DFT results

compound, space group, theory, spin magnetic moment of Fe [μ_B], observed
sodium ferrite, "Pna21, No. 33", PBE+U, 3.59, "ordered moment = 4.2 μB (β, for Fe, 290 K)"
α-Fe2O3, R-3c, AM05, 3.13, "ordered moment = 4.9 μB (α, for Fe)"